Computed values

Cu2Ga2Te3S in C2, Si on Ga's site / r2SCAN+rVV10 with HSE06 band edges / ZPL energy for hole capture by the 0 charge state 1.26 eV / Franck–Condon relaxation energy on hole trapping by the 0 charge state 0.33 eV / mean energy of the phonons coupled to hole capture by a centre of charge 0 22 meV / lower bound to the Huang-Rhys S factor for hole capture at a centre in charge state 0 15.2 / classical barrier for nonradiative hole capture in charge state 0 0.65 eV / vertical emission energy for radiative hole capture by the 0 state 0.93 eV
Cu₄ScTi in P4/mmm, no. 123, (110)-oriented surface, Cu4ScTi-terminated, with Cu4ScTi beneath / DFT-r2SCAN / perpendicular relaxation of the outermost scandium atoms away from the slab's central plane 0.24 Å / perpendicular relaxation of the outermost titanium atoms away from the slab's central plane -0.06 Å / perpendicular relaxation of the outermost copper atoms away from the slab's central plane -0.10 Å
ordered In₀.₅Al₀.₅N in Pna2₁, no. 33, (110)-oriented surface, In-terminated, with N beneath and, on the other side, InN-terminated, with InN beneath / DFT-r2SCAN / averaged surface energy E_surf 1.89 J/m2 / filled surface-state position with respect to the VB maximum 0.37 eV / onset of empty surface states below the bulk CB edge 0.16 eV / tensile surface stress averaged over both faces and all in-plane directions -0.4 N/m
Mg5AgIn4 in P4/mmm, (100) surface, ending in In (out of AgIn4) over 2 Mg (out of 5 Mg), AgIn3 (out of AgIn4) and 5 Mg and, on the other side, ending in In (out of AgIn4) over 3 Mg (out of 5 Mg), AgIn3 (out of AgIn4) and 5 Mg / DFT-r2SCAN / averaged surface energy E_surf 0.70 J/m2 / tensile surface stress averaged over both faces and all in-plane directions 1.2 N/m
Ag₂BGaO₄ in I4̄, no. 82, point defect Mg_Ga / r2SCAN with HSE06 band edges (remark: further charges may be stable) / ZPL of the conduction-band-to-defect transition (initial charge state 0) 0.76 eV / E_rel (e⁻ capture at q = 0) 0.80 eV / mean phonon energy E_ph for capture of an electron by the 0 charge state 62 meV / classical CC-diagram barrier to nonradiative electron trapping by a defect of charge 0 0.00 eV
Al₄MnSe₈Zn in P4̄, no. 81, (100)-oriented surface, terminated by 2 Se (out of 3 Se), with MnAl₂ beneath, from the bulk band edges / r2SCAN+rVV10 / E_vac − E_CBM 4.3 eV
AlAuSe₂ in Ibam, no. 72, point defect Ni_Al / r2SCAN+rVV10 with HSE06 band edges / ZPL energy for hole capture by the -2 charge state 1.82 eV / Franck–Condon relaxation energy on hole trapping by the -2 charge state 0.26 eV / mean energy of the phonons coupled to hole capture by a centre of charge -2 20 meV / classical barrier for nonradiative hole capture in charge state -2 2.33 eV / vertical emission energy for radiative hole capture by the -2 state 1.56 eV / full width at half maximum of the emission band at 300 K for hole capture at charge -2 0.28 eV
Mg3N2 in Ia-3, O on N's site, site 24d at 0.28 0 0.25 / DFT-HSE06 / trap level E_t − E_v (1+/0) 2.72 eV / trap depth E_c − E_t (1+/0) 0.03 eV
Tl3BSe3 in P21/m, Se on B's site, in the growth that favours it most / r2SCAN+rVV10 with HSE06 band edges / formation energy with the Fermi level at midgap 0.91 eV
ilmenite-type LiNbO₃, (101̄7)-oriented surface, O-terminated, with a half-occupied layer of Li, O and Nb₂O₂ beneath, from the bulk band edges / DFT-HSE06 / IP 8.4 eV
L12 NiPt₃, dilute Y solute / DFT-r2SCAN (remark: it replaces Ni) / solution energy at the solubility limit 1.09 eV / volume change 12.7 Å³ per solute atom
ordered MgSe₀.₅S₀.₅ in P3m1, no. 156, point defect Cl_S, in the growth regime where the defect forms most readily / r2SCAN with HSE06 band edges (remark: further charges may be stable) / formation energy with the Fermi level at midgap -0.22 eV
F₆Na₃V in P2₁/c, no. 14, (001)-oriented surface, Na-terminated, with F beneath / r2SCAN+U / filled surface-state position with respect to the VB maximum 0.12 eV / mean tensile surface stress (τ_11 + τ_22)/2 -0.2 N/m
O₄Sc₂Sr in Pnma, no. 62, point defect Sc_Sr, in the growth regime where the defect forms most readily / r2SCAN with HSE06 band edges (remark: further charges may be stable) / formation energy (charge +1, Fermi level at VBM) -2.96 eV
monoclinic HfO₂ in P2₁/c, no. 14, Sc_Hf–Ba_Hf pair / DFT-HSE06 (remark: shallow levels aren't counted) / most negative stable charge state -3 e
WC-type MoP, dilute La solute / DFT-r2SCAN (remark: it replaces Mo; with a chemical potential of -1.16 eV for the replaced atom) / heat of solution with respect to the pure elemental solute 1.55 eV
scheelite-type YVO4 in I41/a, F on O's site, in the growth that favours it most / r2SCAN with HSE06 band edges / formation energy with the Fermi level at midgap -0.10 eV
C₅H₃ClCuNS in P2₁/c, no. 14, (101̄)-oriented surface, H-terminated, with SCl, H and C beneath / r2SCAN+rVV10 / mean tensile surface stress (τ_11 + τ_22)/2 0.0 N/m
Bi3AsS6 in P21/m / r2SCAN+rVV10 / E_exf 43.3 meV Å⁻² / E_exfoliation 99 meV/atom / E_exf (unrelaxed layer) 68.3 meV Å⁻²
cubic perovskite O₃SiSr, point defect La_Sr, in the growth regime where the defect forms most readily / r2SCAN with HSE06 band edges / formation energy with the Fermi level at midgap -1.15 eV
ordered Cd₀.₂₅Zn₀.₇₅Se in P4̄m2, no. 115, point defect Li_Cd, in the growth regime where the defect forms most readily / r2SCAN+rVV10 with HSE06 band edges / formation energy with the Fermi level at midgap -0.06 eV
anglesite (PbSO4) in Pnma, (101) surface, ending in Pb over 2 O / DFT-r2SCAN / perpendicular relaxation of the outermost lead atoms away from the slab's central plane -0.37 Å
NaO₈Ta₃ in Ibam, no. 72, point defect V_Na, in the growth regime where the defect forms most readily / r2SCAN with HSE06 band edges / formation energy with the Fermi level at midgap 0.50 eV
CoCs₂O₃ in Cmce, no. 64, (001)-oriented surface, terminated by a half-occupied layer of O, with Co beneath / r2SCAN+U / filled surface-state position with respect to the VB maximum 0.27 eV / onset of empty surface states below the bulk CB edge 0.27 eV / mean tensile surface stress (τ_11 + τ_22)/2 0.2 N/m
Ag₂La₂O₂SeTe in P4mm, no. 99, point defect Hᵢ / r2SCAN with HSE06 band edges (remark: further charges may be stable) / trap level E_t − E_v (1+/1-) 1.07 eV / trap depth E_c − E_t (1+/1-) 0.97 eV
KO₈S₂V in C2/m, no. 12, (100)-oriented surface, O-terminated, with O beneath, from the bulk band edges / r2SCAN+U / E_vac − E_CBM 5.8 eV
AgAl₂CuTe₄ in I4̄2m, no. 121, point defect N_Te, in the growth regime where the defect forms most readily / r2SCAN+rVV10 with HSE06 band edges / formation energy (charge 0, Fermi level at VBM) 3.28 eV / formation energy (charge -1, Fermi level at VBM) 3.35 eV
CaNiO₇P₂ in P1̄, no. 2, (101)-oriented surface, O-terminated, with Ni beneath, from the bulk band edges / r2SCAN+U / E_vac − E_CBM 3.7 eV
As₂GeO₄ in P2₁/c, no. 14, point defect Hᵢ / DD-RSH-CAM (remark: further charges may be stable) / trap level E_t − E_v (1+/1-) 2.64 eV / trap depth E_c − E_t (1+/1-) 2.36 eV
ordered BeTe₀.₇₅Se₀.₂₅ in P4̄m2, no. 115, point defect Hᵢ, in the growth regime where the defect forms most readily / r2SCAN with HSE06 band edges / formation energy with the Fermi level at midgap 1.90 eV
AsTeU in I4/mmm, no. 139, (001)-oriented surface, Te-terminated, with U beneath / DFT-r2SCAN / surface energy σ 0.3 J/m2
CeYbS3 in Cmcm, (011) surface, ending in S over S, S and Ce2Yb2 / DFT-r2SCAN / m_loc of the uppermost Ce sites 0.59 μ_B / m_loc of the uppermost Yb sites 0.57 μ_B